Calculated properties

With HSE03, we obtain for BeSnPAs in I212121 a compression modulus of 74 GPa.
With MACE-MPA-0 (machine-learned potential), we obtain for CsRb5Cl2Br4 in C2/m a compression modulus of 12 GPa.
Calculations on Ti2AlRh in P4/mmm with PBEsol yield a compression modulus of 158 GPa.
Calculations on BaMgTl3 in I-4m2 with HSE06 yield a compression modulus of 30 GPa.
Experiment gives MgSiO3 (akimotoite) a bulk modulus of 212 GPa (adiabatic). Calculations on magnesium metasilicate in Ibam with SevenNet-0 (machine-learned potential) yield a compression modulus of 119 GPa.
With HSE06, we obtain for Sr2Ni3 in P-3m1 a compression modulus of 38 GPa.
With SevenNet-l3i5 (machine-learned potential), we obtain for Sc2NbSi2 in P4/mbm a compression modulus of 125 GPa.
Calculations on Pt2AgCu5 in P4/mmm with PBEsol yield a compression modulus of 190 GPa.
Calculations on LuNiSiN in P4/nmm with PBEsol yield a compression modulus of 170 GPa.
With SevenNet-l3i5 (machine-learned potential), we obtain for SnPbSi in P3m1 (remark: doubtful: it relaxed to a cell whose proportions differ from the given one's by over 8%) a compression modulus of 39 GPa.
With MACE-MPA-0 (machine-learned potential), we obtain for CaSn2Bi in P4/mmm a compression modulus of 39 GPa.
Calculations on In7Sn2 in P-31m with PBEsol yield a compression modulus of 48 GPa.
With PET-MAD-S 1.6 (machine-learned potential), we obtain for CaLuS2 in P4/mmm a compression modulus of 82 GPa.
Calculations on WPt4Al3 in P4/mmm with PBEsol yield a compression modulus of 231 GPa.
Calculations on LiInSn2O6 in R3 with SevenNet-0+D3(BJ) (machine-learned potential) yield a compression modulus of 139 GPa.
Calculations on NaMgAsO4 in I-4 with PBEsol yield a compression modulus of 45 GPa.